First-principles data

A (001) slab of rock-salt lead monosulfide (film thickness 18.0 Å) was studied in DFT-PBE, where its mean distance to the nearest neighbour equals 2.777 Å, its distance between the film's outermost nuclei equals 14.98 Å and its shortest distance between two atoms equals 2.750 Å. A (0001) slab of W<sub>3</sub>Re (No. 166) (film thickness 5.4 Å) was studied in DFT-PBEsol, where its mean distance to the nearest neighbour equals 2.559 Å, its distance between the film's outermost nuclei equals 3.893 Å and its shortest distance between two atoms equals 2.532 Å. Within DFT-PBEsol, a (001) slab of gadolinium orthogallate (GdGaO<sub>3</sub>) (No. 12) (film thickness 5.8 Å) is found to have a mean distance to the nearest neighbour of 1.912 Å, a distance between the film's outermost nuclei of 4.982 Å and a shortest distance between two atoms of 1.776 Å. A (11-20) slab of AlCu (No. 166) (film thickness 7.0 Å) was studied in DFT-PBE, where its mean distance to the nearest neighbour equals 2.562 Å, its distance between the film's outermost nuclei equals 5.645 Å and its shortest distance between two atoms equals 2.498 Å. Within PBE+D3(BJ), a two-dimensional structure of ordered AlSb<sub>0.5</sub>As<sub>0.5</sub> (No. 99) (layer count 3) is found to have a mean distance to the nearest neighbour of 2.610 Å, a height between the outermost atoms of 14.56 Å and a mean spacing of the layers of 5.597 Å. Within DFT-PBE, a (010)-oriented slab of cobalt ditelluride (CoTe<sub>2</sub>) (approx. thickness 9 Å, S instead of the outermost Te) is found to have a mean distance to the nearest neighbour of 2.402 Å, a height between the outermost atoms of 7.345 Å and a distance from a replaced site to the nearest atom of the rest of the film of 2.202 Å. A (010) slab of ordered AlP<sub>0.5</sub>As<sub>0.25</sub>Sb<sub>0.25</sub> (No. 8) (film thickness 4.1 Å) was studied in DFT-PBE, where its mean distance to the nearest neighbour equals 2.370 Å, its distance between the film's outermost nuclei equals 3.220 Å and its shortest distance between two atoms equals 2.306 Å. Within DFT-PBE, the (11-20) surface of HfAl (P-6m2) (6.1 Å film) is found to have a mean distance to the nearest neighbour of 2.844 Å, a distance between the film's outermost nuclei of 4.472 Å and a shortest distance between two atoms of 2.800 Å. A sheet of ZnGeBr6 (R3) (1 layer) was studied in PBE+D3(BJ), where its mean distance to the nearest neighbour equals 2.527 Å, its height between the outermost atoms equals 2.946 Å and its lattice constant a equals 6.454 Å. A (010) slab of ordered Hf<sub>0.5</sub>Ti<sub>0.5</sub>Ge (No. 38) (film thickness 5.7 Å) was studied in DFT-PBEsol, where its mean distance to the nearest neighbour equals 2.664 Å, its distance between the film's outermost nuclei equals 4.114 Å and its shortest distance between two atoms equals 2.597 Å. A (100) slab of Rh<sub>2</sub>Sn (No. 62) (film thickness 8.3 Å) was studied in DFT-PBEsol, where its mean distance to the nearest neighbour equals 2.594 Å, its distance between the film's outermost nuclei equals 7.203 Å and its shortest distance between two atoms equals 2.553 Å. Within PBE+D3(BJ), a two-dimensional structure of ScSbSeTe<sub>2</sub> (No. 160) (1-layer) is found to have a mean distance to the nearest neighbour of 2.883 Å, a height between the outermost atoms of 6.891 Å and a lattice constant a of 4.071 Å.